Simulation summary

| Formula | Case | Functional | Remark | Result |
|---|---|---|---|---|
| clean RuAl(110) slab | C atom (bonded to 2 H and C, and to 2 Ru of the surface) of intact adsorbed C2H4, adsorption density 1.00 nm⁻² | PBEsol ΔSCF on r2SCAN+rVV10 geometries | not checked against measurements | core-level C 1s binding-energy shift (relative to C bonded to 2 H and C in gaseous C2H4, after adding the adsorbate-free surface's work function) -1.55 eV |
| gas-phase reaction GeH4 + H2S → GeH3(SH) + H2 | - | ωB97M-V//PBE0-D3(BJ) | not checked against measurements | reaction enthalpy at 298 K -21.9 kJ/mol; Gibbs energy of reaction at 298 K and 1 bar -20 kJ/mol; Gibbs energy of reaction at 500 K and 1 bar -20 kJ/mol; Gibbs energy of reaction at 700 K and 1 bar -21 kJ/mol |
| Ti-site co-substituted SrTiO<sub>3</sub> perovskite (1 Sc + 1 Ta, 4-f.u. cell) | most stable configuration found, fully relaxed cell, P1 symmetry | PBEsol | not checked against measurements | lowest zone-center optical phonon (20-atom cell, no LO-TO splitting) 31 cm-1; highest zone-center optical phonon (20-atom cell, no LO-TO splitting) 837 cm-1 |
| gaseous InMe2(OtBu) | name: (tert-butoxo)dimethylindium | ωB97M-V//ωB97X-D3(BJ) | not checked against measurements | vertical ionization energy 8.89 eV; adiabatic ionization energy 8.05 eV; adiabatic electron affinity 0.51 eV; anion vertical detachment energy 1.38 eV |